{"compound": "Ca2MoSeO8", "space_group": "I-4", "method": "HSE06", "remark": "doubtful: it includes the strain energy of another functional's geometry", "E_mix (ref. CaMoO4 and CaSeO4, both I41/a) [meV/atom]": -1.845}